DFT results

Calculations on AlPd₃ (Fm3̄m) with PET-MAD-S 1.6 (machine-learned potential) yield a relative energy E_rel (reference: Pm3̄m structure) of 43.92 meV/atom.
Calculations on LaSb (F4̄3m) with r2SCAN meta-GGA yield a relative energy E_rel (reference: Pm3̄m structure) of 234.2 meV/atom.